Calculated properties

Mn2Fe4CoNi5 (space group Pmm2)
functional: DFT-PBEsol
density of states within about 0.4 eV of the Fermi energy: 1.150 states/eV per atom
spin polarization near the Fermi level: 10.96 %
maximum site-projected spin moment: 2.532 Bohr magnetons